Computed values

r2SCAN shifted to the HSE06 gap run on SmScGe₂O₇ (space group C2, monoclinic) finished: refractive index at long wavelengths = 1.82, electronic permittivity = 3.30, refractive index at 589 nm = 1.84, birefringence at long wavelengths = 0.053, birefringence at 589 nm = 0.055, Abbe number = 48
DFT (r2SCAN) run on V₆Mn₅Ge (space group Immm, orthorhombic) finished: states at the Fermi level = 0.69 per eV per atom
r2SCAN+U run on Rb₃LiPu₂O₉ (space group P3̄m1, trigonal) finished: sizes of spin moments (with spin-orbit coupling, Pu) = 1.21 μB
r2SCAN+rVV10 run on TlSbBr4 (space group C2/c) finished: volume = 33.6 Å³ per atom
r2SCAN+U run on BaMn₂F₆ (space group P3̄1m, trigonal) finished: mean Bader basin volume (Ba) = 26.5 Å³, mean Bader basin volume (Mn) = 10.0 Å³, mean Bader basin volume (F) = 16.9 Å³
DFT (r2SCAN) run on Pd₅Te₆ (space group C2/m, monoclinic) finished: volume = 23.8 Å³ per atom
DFT (r2SCAN) run on VCr2Mn (space group Immm) finished: mean Bader basin volume (V) = 11.6 Å³, mean Bader basin volume (Cr) = 13.4 Å³, mean Bader basin volume (Mn) = 14.4 Å³
DFT (r2SCAN) run on BaPd₃Sn₂ (space group P6mm, hexagonal) finished: states at the Fermi level = 0.40 per eV per atom
DFT (r2SCAN) run on Y₄Ir₃Ag (space group R3̄m, rhombohedral) finished: bulk modulus = 120 GPa
DFT (r2SCAN) run on La2RuIr3Ga4 (space group P-4m2) finished: electrons per atom (filled shells, La 5d) = 2.0, band centre from the Fermi level (filled shells, La 5d) = -2.86 eV, electrons per atom (filled shells, La 4f) = 0.2, band centre from the Fermi level (filled shells, La 4f) = -1.81 eV, electrons per atom (filled shells, Ru 4d) = 7.5, band centre from the Fermi level (filled shells, Ru 4d) = -1.73 eV
DFT (r2SCAN) run on MgMnZrS₄ (space group Imma, orthorhombic) finished: elastic constant (C11) = 100 GPa, elastic constant (C12) = 39.0 GPa, elastic constant (C13) = 60.3 GPa, elastic constant (C22) = 133 GPa, elastic constant (C23) = 57.7 GPa, elastic constant (C33) = 86.4 GPa
DFT (r2SCAN) run on ScAg₂Ga (space group P6₃/mmc, hexagonal) finished: elastic constant (C11) = 156 GPa, elastic constant (C12) = 88.8 GPa, elastic constant (C13) = 55.3 GPa, elastic constant (C33) = 171 GPa, elastic constant (C44) = 34.7 GPa